Simulation summary

OsAl [Pm3̄m, no. 221], 0.2 atomic percent excess osmium / r²SCAN + dilute-defect thermodynamics (remark: this method missed its lab check on diffusion in compounds; a lower path may exist; uses lower magnetic states in which it wasn't relaxed) / effective activation energy at 300 °C of diffusion by the Os antisite-vacancy pair, formation plus migration: 4.11 eV / effective activation energy at 300 °C of diffusion by the divacancy, formation plus migration: 6.12 eV / effective activation energy at 300 °C of diffusion by the Al interstitial, formation plus migration: 6.72 eV